Task: estimate the HSE06 on r2SCAN geometries result for a Zn atom (bonded to 4 O at 1.92 to 2.10 Å) in low-density a-InGaZnO4 model with ρ = 4.75 g·cm⁻³ (defect-free quenched configuration #1) (remark: such values missed their lab check; a learned potential made the glass).
Answer: ⁶⁷Zn quadrupole coupling C_Q (eQV_zz/h) 23.4 MHz

Task: estimate the HSE06 on r2SCAN geometries result for a Zn atom (bonded to 5 O; 3.79 Å from the defect) at an O vacancy (charge 0; the missing O was bonded to 1 In and 3 Zn; nearest metals Zn at 1.7 Å, In at 1.9 Å, Zn at 1.9 Å, Zn at 2.2 Å and Zn at 3.0 Å) in amorphous In-Zn mixed oxide with a molar In-to-Zn ratio of 1:3 (remark: such values missed their lab check; a learned potential made the glass; it may ionize in a larger cell).
Answer: ⁶⁷Zn quadrupole coupling C_Q (eQV_zz/h) 15.4 MHz

Q: What does LAK on r2SCAN geometries give for a Zn atom (bonded to 5 O; to 4 O without the defect; 2.65 Å from the defect) at interstitial H (charge -1; as a hydroxyl; nearest metals In at 2.5 Å, Zn at 2.7 Å, Zn at 2.7 Å, Zn at 2.7 Å and Zn at 2.7 Å) in a-InGaZnO (In:Ga:Zn = 1:1:4) (remark: such values missed their lab check; a learned potential made the glass; metals trap two of the electrons, and in HSE06 such forms are almost never as stable as charge +1; includes a lasting rearrangement of the glass; the sign means little, as η is near 1)?
A: The ⁶⁷Zn quadrupole coupling C_Q (eQV_zz/h) is 17.7 MHz.

Task: estimate the LAK on r2SCAN geometries result for a Zn atom (bonded to 3 O and 1 H; to 4 O without the defect; 1.94 Å from the defect) at an O vacancy holding one H (charge +1; as H on metal; the missing O was bonded to 2 Ga and 2 Zn; nearest metals Ga at 1.9 Å, Zn at 2.1 Å, Zn at 2.5 Å, Ga at 3.0 Å and Zn at 3.1 Å) in a-InGaZnO (In:Ga:Zn = 1:3:6) (remark: such values missed their lab check; a learned potential made the glass).
Answer: ⁶⁷Zn quadrupole coupling C_Q (eQV_zz/h) 35.8 MHz

Q: What does LAK on r2SCAN geometries give for a Zn atom (with a share of the trapped electrons; neighbours O at 1.94 and 2.10 Å; nearest metal Zn at 2.59 Å; 2.65 Å from the defect) at interstitial H (charge -1; as a hydroxyl; nearest metals Zn at 2.5 Å, Zn at 2.6 Å, In at 2.7 Å, In at 2.9 Å and Zn at 2.9 Å) in a-InGaZnO (In:Ga:Zn = 2:1:3) (remark: such values missed their lab check; a learned potential made the glass; it may ionize in a larger cell; metals trap two of the electrons, and in HSE06 such forms are almost never as stable as charge +1)?
A: The ⁶⁷Zn quadrupole coupling C_Q (eQV_zz/h) is 32.7 MHz and the EFG tensor asymmetry is 0.71.

Q: What does r2SCAN meta-GGA give for a Zn atom (bonded to 4 O; 2.55 Å from the defect) at interstitial H (charge +1; as a hydroxyl; nearest metals Zn at 2.5 Å, Zn at 2.5 Å, Zn at 2.5 Å, Zn at 2.6 Å and Zn at 2.7 Å) in amorphous In-Zn mixed oxide with a molar In-to-Zn ratio of 1:5 (remark: such values missed their lab check; a learned potential made the glass)?
A: The ⁶⁷Zn quadrupole coupling C_Q (eQV_zz/h) is 27.6 MHz and the EFG tensor asymmetry is 0.32.

Q: What does r2SCAN meta-GGA give for a Zn atom (bonded to 3 O and 1 H; to 4 O without the defect; 1.69 Å from the defect) at an O vacancy holding two H (charge 0; as two H on metals; the missing O was bonded to 1 Ga and 3 Zn; nearest metals Zn at 1.7 Å, Zn at 1.9 Å, Zn at 1.9 Å, Ga at 2.4 Å and In at 3.5 Å) in a-InGaZnO (In:Ga:Zn = 1:2:1) (remark: such values missed their lab check; a learned potential made the glass; includes a lasting rearrangement of the glass)?
A: The ⁶⁷Zn quadrupole coupling C_Q (eQV_zz/h) is 23.6 MHz and the EFG tensor asymmetry is 0.89.

Task: estimate the r2SCAN meta-GGA result for a Zn atom (bonded to 4 O at 1.90 to 2.10 Å) in a-InGaZnO (In:Ga:Zn = 5:1:3) (defect-free quenched configuration #3) (remark: such values missed their lab check; a learned potential made the glass).
Answer: ⁶⁷Zn quadrupole coupling C_Q (eQV_zz/h) 24.4 MHz and EFG tensor asymmetry 0.85

Task: estimate the r2SCAN with semicore states result for a Zn atom (bonded to 4 O at 1.90 to 2.03 Å) (the lower in coupling of 2 such) in a-InGaZnO (In:Ga:Zn = 1:1:2) (defect-free quenched configuration #1) (remark: such values missed their lab check; a learned potential made the glass; the sign means little, as η is near 1).
Answer: ⁶⁷Zn quadrupole coupling C_Q (eQV_zz/h) 14.2 MHz

Q: What does r2SCAN meta-GGA give for a Zn atom (bonded to 4 O; 2.60 Å from the defect) at interstitial H (charge +1; as a hydroxyl; nearest metals Zn at 2.6 Å, Zn at 2.7 Å, Zn at 2.8 Å, Zn at 3.0 Å and Zn at 3.0 Å) in amorphous Ga-Zn oxide (Ga:Zn = 1:5) (remark: such values missed their lab check; a learned potential made the glass; includes a lasting rearrangement of the glass)?
A: The ⁶⁷Zn quadrupole coupling C_Q (eQV_zz/h) is -22.4 MHz and the EFG tensor asymmetry is 0.72.

Task: estimate the HSE06 on r2SCAN geometries result for a Zn atom (bonded to 4 O; to 5 O without the defect; 2.87 Å from the defect) at interstitial H (charge +1; as a hydroxyl; nearest metals Ga at 2.3 Å, Zn at 2.5 Å, In at 2.5 Å, Ga at 2.6 Å and Zn at 2.9 Å) in a-InGaZnO (In:Ga:Zn = 2:1:2) (remark: such values missed their lab check; a learned potential made the glass).
Answer: ⁶⁷Zn quadrupole coupling C_Q (eQV_zz/h) 21.6 MHz

Q: What does LAK on r2SCAN geometries give for a Zn atom (bonded to 4 O; 3.22 Å from the defect) at interstitial H (charge -1; as a hydroxyl; nearest metals Zn at 2.4 Å, Ga at 2.5 Å, Zn at 2.6 Å, In at 2.8 Å and In at 3.0 Å) in a-InGaZnO (In:Ga:Zn = 5:1:6) (remark: such values missed their lab check; a learned potential made the glass; it may ionize in a larger cell; metals trap two of the electrons, and in HSE06 such forms are almost never as stable as charge +1)?
A: The ⁶⁷Zn quadrupole coupling C_Q (eQV_zz/h) is 29.2 MHz.

Task: estimate the LAK on r2SCAN geometries result for a Zn atom (neighbours O at 2.00, 2.03 and 2.04 Å; H at 1.70 Å; nearest metal Zn at 3.08 Å; 1.7 Å from the defect) at an O vacancy holding two H (charge 0; as two H on metals; the missing O was bonded to 1 In and 3 Zn; nearest metals Zn at 1.9 Å, Zn at 2.1 Å, In at 2.1 Å, Zn at 2.8 Å and Zn at 3.3 Å) in a-InGaZnO (In:Ga:Zn = 3:1:1) (remark: such values missed their lab check; a learned potential made the glass).
Answer: ⁶⁷Zn quadrupole coupling C_Q (eQV_zz/h) -14.6 MHz and EFG tensor asymmetry 0.53

Q: What does LAK on r2SCAN geometries give for a Zn atom (bonded to 4 O at 1.93 to 2.10 Å) in amorphous In-Zn oxide (In:Zn = 1:1) (defect-free, quenched sample 1) (remark: such values missed their lab check; a learned potential made the glass)?
A: The ⁶⁷Zn quadrupole coupling C_Q (eQV_zz/h) is 25.4 MHz.

Q: What does r2SCAN meta-GGA give for a Zn atom (bonded to 4 O; 2.46 Å from the defect) at interstitial H (charge +1; as a hydroxyl; nearest metals Zn at 2.4 Å, Zn at 2.5 Å, Ga at 2.6 Å, In at 2.7 Å and In at 2.8 Å) in amorphous In-Ga-Zn oxide (In:Ga:Zn = 4:2:3) (remark: such values missed their lab check; a learned potential made the glass)?
A: The ⁶⁷Zn quadrupole coupling C_Q (eQV_zz/h) is 22.3 MHz and the EFG tensor asymmetry is 0.56.

Q: What does LAK on r2SCAN geometries give for a Zn atom (bonded to 4 O; 3.95 Å from the defect) at an O vacancy holding two H (charge 0; as two H on metals; the missing O was bonded to 2 Ga and 1 Zn; nearest metals Ga at 1.8 Å, Zn at 2.0 Å, Zn at 2.5 Å, Zn at 2.6 Å and Zn at 3.5 Å) in amorphous Ga-Zn oxide (Ga:Zn = 1:2) (remark: such values missed their lab check; a learned potential made the glass; includes a lasting rearrangement of the glass)?
A: The ⁶⁷Zn quadrupole coupling C_Q (eQV_zz/h) is 19.8 MHz.